DD-PBE0 on HSE06 geometries gives the nitrogen-vacancy (NV) center in diamond (C) (charge 0, spin 1/2, about Cs symmetry, nucleus: N with 3 C at 1.47 to 1.48 Å, part of the defect, 2.74 Å from the atom with the most spin) (remark: may be spin-contaminated) an isotropic part of the nitrogen-14 hyperfine tensor of 6.50 MHz, a nitrogen-14 anisotropic hyperfine parameter (A∥ − a)/2 of 1.57 MHz, a ¹⁴N quadrupole coupling constant e²qQ/h of -6.62 MHz and a site spin magnetisation (Voronoi-cell integration) of 0.023 electrons.
DD-PBE0 on HSE06 geometries predicts that Na substituting for Al in w-AlN (charge 0, spin 1, about Cs symmetry, nucleus: N with 4 Al at 1.87 to 1.90 Å, 2.85 Å from the atom with the most spin, mean of 2 alike) has an isotropic part of the nitrogen-14 hyperfine tensor of 1.79 MHz, a nitrogen-14 anisotropic hyperfine parameter (A∥ − a)/2 of 1.47 MHz, a ¹⁴N quadrupole coupling constant e²qQ/h of -0.08 MHz and a site spin magnetisation (Voronoi-cell integration) of 0.050 electrons.
PBEsol on HSE06 geometries gives Ca substituting for Ga paired with Mg substituting for Ga in wurtzite GaN (charge -1, spin 1/2, about Cs symmetry, nucleus: N with 4 Ga at 1.93 to 1.97 Å, 2.9 Å from the atom with the most spin, mean of 2 alike) an isotropic part of the nitrogen-14 hyperfine tensor of 2.43 MHz, a nitrogen-14 anisotropic hyperfine parameter (A∥ − a)/2 of 3.09 MHz, a ¹⁴N quadrupole coupling constant e²qQ/h of 0.29 MHz and a site spin magnetisation (Voronoi-cell integration) of 0.058 electrons.
DD-PBE0 on HSE06 geometries gives Hf on Si's site next to a vacancy of N in β-Si3N4 (space group P63/m) (charge -2, spin 1/2, on the N site with 3 Si at a mean 1.74 Å, about Cs symmetry, nucleus: N with 3 Si at 1.72 to 1.74 Å, 3.6 Å from the atom with the most spin, mean of 2 alike) an isotropic part of the nitrogen-14 hyperfine tensor of 6.69 MHz, a nitrogen-14 anisotropic hyperfine parameter (A∥ − a)/2 of 1.24 MHz, a ¹⁴N quadrupole coupling constant e²qQ/h of -2.34 MHz and a site spin magnetisation (Voronoi-cell integration) of 0.038 electrons.